DFT results

Calculations on TaBiPb2O6 (P4/mmm) with PBEsol yield a cell volume per atom of 15.0 Å³ per atom.